Calculated properties

[DD-PBE0 on HSE06 geometries] 4H-carborundum, cadmium substitutional on silicon, 4H, q = 0, S = 1, Si(h) site, approx. Cs symmetry: net spin magnetization summed over all C sites = 1.74 electrons, net spin magnetization summed over all Cd sites = 0.15 electrons, net spin magnetization summed over all Si sites = 0.11 electrons